Computed values

compound & symmetry & theory & result \\
\hline
antimonselite (antimony selenide) & - & the study of doping limits (r²SCAN+rVV10, against HSE06's band edges) & n-type doping limit below the conduction-band bottom 0.33 eV; p-type doping limit above the valence-band top 0.09 eV; lower doping limit 0.09 eV \\
Bi₂MgSnO₆ & P2₁/c & DFT-HSE06 & computed least direct gap 4.18 eV \\